Computed values

Si(110)–H (one H per top Si atom) modified by 1.6 nm⁻² of added H, recoil ejection of SiH2 from the surface, kick along the outward normal to the group SiH2 as a whole, which has 2 Si-Si bonds to the surface and whose Si lies 1.30 Å below the highest atom, 1.25 nm² cell at 0 K, one trajectory after a recoil of 6.839 eV by r2SCAN molecular dynamics → ΔE_pot at 8.22 fs 0.80 eV, ΔE_pot at 17.37 fs 2.35 eV, ΔE_pot at 28.11 fs 3.90 eV, ΔE_pot at 42.12 fs 5.03 eV, ΔE_pot at 65.56 fs 5.80 eV
reconstructed bare monoclinic HfO2(001) with 5.7 nm⁻² of O sites then each taken by 2 Cl, recoil ejection of HfCl4 from the surface, kick along the outward normal to the group HfCl4 as a whole with ligands that it shared with its neighbours, which has 2 Hf-O and 3 Cl-Hf bonds to the surface and whose Hf lies 2.26 Å below the highest atom, 1.06 nm² cell at 0 K, one trajectory after a recoil of 6.713 eV by r2SCAN molecular dynamics (remark: may be off, as the trajectory didn't conserve energy well) → ΔE_pot at 29.04 fs 1.71 eV, ΔE_pot at 62.04 fs 3.12 eV, ΔE_pot at 110.04 fs 4.31 eV, ΔE_pot at 188.04 fs 5.14 eV, ΔE_pot at 566.03 fs 4.42 eV, ΔE_pot at 707.02 fs 4.55 eV
initially clean Al(110) with 17.8 F atoms added per nm², recoil ejection of F from the surface, kick along the outward normal to the F atom, which has 2 F-Al bonds to the surface and is outermost, 0.90 nm² cell at 0 K, one trajectory after a recoil of 10.02 eV by r2SCAN molecular dynamics (remark: the fragment may still share charge with the slab where its flight was stopped) → ΔE_pot at 5.48 fs 1.47 eV, ΔE_pot at 11.65 fs 3.66 eV, ΔE_pot at 17.64 fs 5.07 eV, ΔE_pot at 26.08 fs 6.22 eV, ΔE_pot at 36.04 fs 6.96 eV, ΔE_pot at 45.6 fs 7.28 eV
O-substituted TiN(100) (2.8 O per nm² on N sites), initially bare, recoil ejection of Ti from the surface, kick along the outward normal to the Ti atom, which has 3 Ti-N and 2 Ti-O bonds to the surface and lies 0.22 Å below the highest atom, 0.71 nm² cell at 0 K, one trajectory after a recoil of 8.224 eV by r2SCAN molecular dynamics → ΔE_pot at 108.16 fs 6.85 eV, ΔE_pot at 136.23 fs 7.07 eV, ΔE_pot at 167.1 fs 7.10 eV
reconstructed amorphous SiO2 with F, one impact of a neutral 50 eV Ar atom, incident along the normal, aimed at a point 0.1 Å from the middle of the widest gap between the top atoms, on a line that passes 1.84 Å from F 0.5 Å below the top and 1.56 Å from O 1.2 Å below the top, slab at 0 K, depths below the host's highest atom, negative above it by r2SCAN molecular dynamics (remark: the total energy wasn't well conserved; one trajectory, not a mean; a learned potential made the glass) → ΔE_pot at 61.8 fs 25.63 eV, ΔE_pot at 180.7 fs 27.41 eV, ΔE_pot at 335.5 fs 20.06 eV
structurally rearranged model of a-Si3N4 with F and NH species, one impact of a neutral 15 eV Ar atom, incident along the normal, aimed at a point 0.1 Å from the highest Si atom, on a line that passes 0.69 Å from F 0.6 Å above the top and 0.10 Å from Si 0.8 Å below the top, slab at 0 K, depths below the host's highest atom, negative above it by r2SCAN molecular dynamics (remark: one trajectory, not a mean; a learned potential made the glass) → ΔE_pot at 1.3 fs -0.01 eV, ΔE_pot at 8.8 fs 0.12 eV, ΔE_pot at 16.3 fs 1.47 eV, ΔE_pot at 23.8 fs 4.98 eV, ΔE_pot at 25.3 fs 5.12 eV, ΔE_pot at 38.8 fs 3.95 eV